Task: estimate the r²SCAN+rVV10//rev-vdW-DF2 result for the reaction SiHCl3* → SiHCl2* + Cl* on Si-terminated IrSi(011) (axes b < a < c) precovered with 7.6 Cl per nm² (1.57 nm² surface supercell) (remark: the same calculation in rev-vdW-DF2 missed its lab check on clean surfaces' barriers; the layer rearranges into a higher form than its reference, and a lower one may exist; the clean surface's value is doubtful).
Answer: difference in gas-referenced transition-state energy between the covered and clean surfaces (covered − clean) 1.85 eV

Q: What does HSE06 on r²SCAN geometries give for a Ga atom (with a share of the trapped electrons; neighbours O at 1.95, 1.97 and 2.05 Å; nearest metal Ga at 2.46 Å; 1.43 Å from the defect) at an O vacancy (charge 0; the missing O was bonded to 3 Ga; nearest metals Ga at 1.4 Å, Ga at 1.5 Å, Ga at 2.8 Å, Ga at 3.2 Å and Ga at 3.3 Å) in amorphous Ga2O3 (remark: such values missed their lab check; a learned potential made the glass)?
A: The NQCC C_Q for Ga-71 is 34.1 MHz and the EFG asymmetry parameter η is 0.75.